Calculated properties

compound  symmetry  system  theory  remark  result
chalcopyrite CuBS2  -  biaxial ε_∥ = -1.2%, (001) plane  GLLB-SC  -  hole mass (harmonic mean over directions) 0.596 m_e
Nb2LiNaO6  R3, #146  -  DFT-PBE  -  hole mass (harmonic mean over directions) 2.546 m_e
InScO3  C2/m, #12  in the ScGaO3 lattice  DFT-PBE  -  hole mass (harmonic mean over directions) 1.014 m_e
SnSiO4  Cmmm  +1.5% biaxial strain in the (010) plane  r2SCAN+rVV10  -  hole mass (harmonic mean over directions) 1.355 m_e; energy relative to the unstrained cell 10.16 meV/atom; mean in-plane stress, positive in tension 11.07 GPa
HfGeO4  R-3m  -  revTPSS  -  hole mass (harmonic mean over directions) 0.952 m_e
CdZnMg2O4  P-4m2, #115  uniaxial strain ε = -1% along [110]  RPBE  -  hole mass (harmonic mean over directions) 0.733 m_e; energy relative to the unstrained cell 0.225 meV/atom; uniaxial stress, positive in tension -0.520 GPa
MoTiN2F4  Amm2, #38  -  GLLB-SC  doubtful  hole mass (harmonic mean over directions) 0.796 m_e
SnGe2Si3N8  Pm, #6  -  DFT-PBE  doubtful  hole mass (harmonic mean over directions) 1.721 m_e
Au8O3S  P-42m, #111  biaxial ε_∥ = +1.6%, (001) plane  PW91  -  hole mass (harmonic mean over directions) 0.283 m_e
GaTlSSe  P-6m2, #187  -  r2SCAN+D4  -  hole mass (harmonic mean over directions) 0.332 m_e
Ga2InScO6  R3, #146  biaxial ε_∥ = -0.75%, (0001) plane  DFT (r2SCAN)  doubtful  hole mass (harmonic mean over directions) 3.235 m_e
SnPbCs2Br6  Fm-3m, #225  uniaxial strain ε = +0.8% along [001]  revTPSS  -  hole mass (harmonic mean over directions) 0.115 m_e
scandium orthoaluminate  R32, #155  -  DFT (r2SCAN)  doubtful  hole mass (harmonic mean over directions) 1.741 m_e
AuBiSbCl  R3m  at 1 GPa  SCAN  doubtful  hole mass (harmonic mean over directions) 0.511 m_e
SnBr4  P21/c  +1.5% shear strain between [010] and [001]  r2SCAN+D3(BJ)  doubtful  hole mass (harmonic mean over directions) 1.439 m_e
GaInN2  P3m1, #156  biaxial ε_∥ = -2.4%, (0001) plane  DFT-PBEsol  doubtful: the gap is so narrow that the bands may be inverted  hole mass (harmonic mean over directions) 0.139 m_e
ZrSeS  P3m1, #156  -  PBE+D3(BJ)  -  hole mass (harmonic mean over directions) 0.305 m_e
NaHSeO4  P21/c  -  DFT (r2SCAN)  doubtful  hole mass (harmonic mean over directions) 6.478 m_e
Ti2HfSr3O9  P4/mmm, #123  under an applied pressure of 16 GPa  DFT-PBE  doubtful  hole mass (harmonic mean over directions) 1.247 m_e
Al2LuLaO6  R32, #155  biaxial ε_∥ = -1.2%, (0001) plane  DFT-PBE  doubtful  hole mass (harmonic mean over directions) 1.740 m_e
BiKO2  P4mm, #99  -  DFT-PBEsol  doubtful  hole mass (harmonic mean over directions) 1.354 m_e
Be4CdSTe4  Imm2, #44  -  PBE+D3(BJ)  -  hole mass (harmonic mean over directions) 0.298 m_e
Ga3In2P5  C2, #5  -  DFT-PBE  -  hole mass (harmonic mean over directions) 0.165 m_e; shear modulus (Hill average) 41.68 GPa; Young's modulus (Hill average) 104.1 GPa; Poisson's ratio (Hill average) 0.248; Vickers hardness (empirical estimate) 6.293 GPa
NbVK2O6  Fm-3m, #225  -  DFT (LDA)  doubtful  hole mass (harmonic mean over directions) 1.379 m_e